Simulation summary

formula; space group; system; method; remark; result
tetragonal PbTiO3; P4mm, No. 99; Pb-site Ni; HSE06; "less sure for a partly filled d or f shell; a charge may not be stable; the host's gap is unsure; this method missed its lab check"; "charge-state transition level (-/2-) referenced to the VBM 3.03 eV; charge-state transition level (-/2-) under the CBM 0.12 eV"
wurtzite GaN; P63mc; interstitial Rh, net spin 1 μB at charge 0 and 0 μB at charge -1, in a metastable form at charge 0; HSE06; -; "charge-state transition level (0/-) referenced to the VBM 2.53 eV; charge-state transition level (0/-) under the CBM 0.69 eV"